At the ωB97X-D3(BJ) level, gaseous GeEtCl⁺ (doublet, cation of: chloro(ethyl)germanium) shows a distance from central Ge to ligand C of 2.043 angstrom, a distance between the germanium and chlorine atoms of 2.080 angstrom and a θ(C–Ge–Cl) of 111 °.
According to PBE0-D3(BJ), gaseous GeMe2Cl2 has a Ge-L bond length (L bound through C) of 1.927 angstrom, a Ge-L bond length (L bound through Cl) of 2.157 angstrom, an intrinsic atomic orbital partial charge on the central germanium of 1.07 e and a net atomic charge of the central germanium atom by Bader partitioning of 1.77 e.